Computed values

Compound	Space group	Case	experiment	Theory	Remark	Result
Ir<sub>3</sub>Cr	#221	-	-	DFT-LDA	-	density of states within about 0.4 eV of the Fermi level 0.814 states/eV per atom; spin polarisation near the Fermi level 27.73 %; largest spin moment on one atom 1.319 μB
CaNi2Ga2	P4/nmm	(100) surface, 4.1 Å film	-	HSE06 hybrid DFT	doubtful: it includes the strain energy of another functional's geometry	surface energy 0.99 J/m²
LaLi<sub>2</sub>NaP<sub>2</sub>	#164	(11-20)-oriented surface, thickness t = 6.4 Å	-	DFT (PBEsol)	-	electron affinity 2.98 eV
Cu2MnSiS4	I-42m	-	-	BEEF-vdW	-	energy of formation -0.59 eV per atom
ZrTa2N	P4/nmm	(100) surface, 8.2 Å film	-	BEEF-vdW	-	calculated band gap 0.00 eV
ZnCuAs	#216	(110)-oriented surface, thickness t = 8.1 Å	-	DFT (PBEsol)	-	density of states within about 0.2 eV of the Fermi level 0.205 states/eV per atom
Ni<sub>2</sub>LiIO<sub>6</sub>	#146	neutral missing I atom, simulation box of 40 atoms	-	r2SCAN meta-GGA	doubtful	calculated gap between filled and empty levels 0.000 eV
FeMn<sub>2</sub>B<sub>2</sub>	#127	-	-	DFT (PBEsol)	without LO-TO splitting	top optical phonon 739 cm⁻¹
Rh<sub>6</sub>LaSe<sub>8</sub>	#148	neutral C at an interstitial site, simulation box of 30 atoms	-	HSE12s	-	density of states within about 0.4 eV of the Fermi level 0.249 states/eV per atom
Sb2Se2Te	R3m	Fe substituting for Sb (next to 3 Se and 3 Te), 1 in 14	-	rVV10	-	substitution energy 1.10 eV
K2MgGeSe4	I-42m	(100) surface, 11.9 Å film	-	DFT (PBEsol)	-	electron affinity 3.75 eV
NiFeSe<sub>4</sub>	#14	(010)-oriented surface, thickness t = 11.6 Å	-	HSE06 hybrid DFT	doubtful: the run may have ended in a false, metastable or unconverged electronic or spin state	calculated band gap 0.65 eV
In<sub>4</sub>PAsSb<sub>2</sub>	#121	Sn-for-In substitution, 1/16 substitution	-	HSE06 hybrid DFT	-	calculated gap between filled and empty levels 0.000 eV
Cd3Zn2S5	C2	(100) surface, 4.5 Å film	-	r2SCAN+D4	-	electron affinity 3.97 eV
Ta<sub>4</sub>Hf<sub>3</sub>C<sub>7</sub>	#166	-	-	r2SCAN meta-GGA	-	energy of formation -0.92 eV per atom
Mo<sub>5</sub>Sb<sub>4</sub>	#87	Si-for-Sb substitution, 1/12 substitution	-	r2SCAN meta-GGA	-	substitution energy -0.51 eV
YRh2B2C	I4/mmm	(100) surface, 7.5 Å film	-	r2SCAN+SOC	-	work function 4.33 eV
A15 Mo3Sn	Pm-3n	Pt substituting for Mo, 1 in 24	-	r2SCAN meta-GGA	-	substitution energy 0.68 eV
CuPt<sub>7</sub>	#225	-	-	r2SCAN meta-GGA	-	density of states within about 0.4 eV of the Fermi level 1.119 states/eV per atom
At	#64	nanosheet, 3-layer-thick film	-	r2SCAN+D3(BJ)	-	electron affinity 5.00 eV
D019 SnNi<sub>3</sub>	-	-	-	DFT (PBEsol)	-	density of states within about 0.4 eV of the Fermi level 0.825 states/eV per atom
Hg<sub>5</sub>Mg<sub>2</sub>Te<sub>7</sub>	#8	In-for-Hg substitution (site 1 of 5), 1/15 substitution	-	HSE06 hybrid DFT	-	calculated gap between filled and empty levels 0.000 eV
Ni<sub>3</sub>Pt<sub>2</sub>Co	#8	-	-	PBEsol+DMFT	-	largest lasting moment of a d shell in the paramagnet 1.627 μB; largest instantaneous moment of a d shell 1.900 μB; mass enhancement of the quasiparticles 3.264
ordered Mg<sub>0.25</sub>Zn<sub>0.75</sub>O	#63	(010)-oriented surface, thickness t = 7.8 Å	-	HSE12s	-	electron affinity 4.43 eV
AlCo<sub>2</sub>	#140	-	-	OFR2	-	density of states within about 0.4 eV of the Fermi level 0.937 states/eV per atom; spin polarisation near the Fermi level -61.14 %; largest spin moment on one atom 1.368 μB
Ru<sub>4</sub>TaTi<sub>3</sub>	#123	neutral missing Ta atom, 32-atom supercell, referenced to the pure elements	-	PET-OMAD-S (machine-learned potential)	-	defect formation energy 1.81 eV
V<sub>2</sub>Ca<sub>3</sub>O<sub>8</sub>	#12	W-for-vanadium substitution, 1/8 substitution	undoped V2Ca3O8 (R3c): optical gap = 3.5 eV (fundamental absorption boundary, optical absorption)	HSE06 hybrid DFT	doubtful: the cell isn't fully relaxed	calculated widest gap near the Fermi level 2.952 eV; calculated gap between filled and empty levels 2.173 eV; net spin moment of the cell 1 μB; largest spin moment on one atom 0.760 μB
Ba2Cd	I4/mmm	(110) surface, 8.9 Å film	-	r2SCAN meta-GGA	-	surface energy 0.39 J/m²
Cu<sub>2</sub>Rh<sub>5</sub>Mn	#139	(100)-oriented surface, thickness t = 3.8 Å	-	DFT (PBEsol)	-	mean distance to the nearest neighbour 2.513 Å; distance between the film's outermost nuclei 1.837 Å; shortest distance between two atoms 2.482 Å
NbTi<sub>3</sub>C<sub>2</sub>N<sub>2</sub>	#6	W-for-Nb substitution (next to 4 C and 2 N), 1/4 substitution	-	HSE06 hybrid DFT	-	density of states within about 0.4 eV of the Fermi level 0.276 states/eV per atom
Ca3Mg2Ga	Cmmm	(100) surface, 8.0 Å film	-	DFT (PBEsol)	-	surface energy 0.69 J/m²
Mn2Fe2Ni	Cm	-	-	HSE06 hybrid DFT	-	calculated band gap 0.00 eV